Simulation summary

At the r²SCAN+rVV10 with HSE06 band edges level, F_O in tin(II) hydrogen phosphate [P2_1/c] (site multiplicity 4, Wyckoff letter e, coordinates 0.49 0.08 0.77) shows a transition level ε(1−/1+) measured from the VBM of 2.22 eV and a transition level ε(1−/1+) measured down from the CBM of 2.23 eV.
According to r²SCAN, a (011) slab of wolframite-type gallium tantalate [P2/c] (outermost layer O, subsurface Ga) has a surface formation energy of 1.18 J/m².
At the r²SCAN+U+rVV10 level, a (10-11) slab of Rb3W2Cl9 [P6_3/mmc] (outermost layer Cl, subsurface Rb) shows a magnetization integrated within the sphere around each topmost W atom of 1.77 μ_B.
At the r²SCAN level, V_In^{0} in ordered In0.5Ga0.5F3 [R-3] (under indium-rich conditions) shows an energy of formation of 14.79 eV.
At the r²SCAN with HSE06 band edges level, N_W in Mg3WN4 [Pmn2_1] shows a spectral width of the emission at room temperature (h⁺ capture, initial q = -1) of 0.55 eV.
According to PBE0, the Be_B–Be_B center in boron nitride [F-43m] has a complex binding energy (isolated defects minus complex) for Be_B^{1-} + Be_B^{1-} ⇌ (Be_B–Be_B)^{2-} of -0.80 eV.
At the r²SCAN level, a dilute Ga solute in V3Te4 [C2/m] (remark: it replaces V) shows a dissolution energy at saturation of 0.57 eV and a relaxation volume ΔV_rel of 9.0 Å³ per solute atom.
At the r²SCAN level, a (0001) slab of Sr9Sn3O2 [P-3m1] (outermost layer Sr3Sn, subsurface O, Sr3Sn and O, from the bulk band edges) shows a conduction band minimum below the vacuum level of 3.15 eV.